First-principles data

HfO2 (polar orthorhombic Pca2₁) doped with Gd on 12.5% of the cation sublattice and charge-balanced by vacancies on 3.12% of O sites, (111) film, equibiaxial strain 0%, one SQS realization, cell contents Hf28Gd4O62 / r²SCAN+rVV10 / effective number of nearest neighbors of Gd 6.8 / average bond length of Gd 2.319 angstrom / effective number of nearest neighbors of Hf 6.5 / average bond length of Hf 2.126 angstrom / effective number of nearest neighbors of O 3.3 / average bond length of O 2.139 angstrom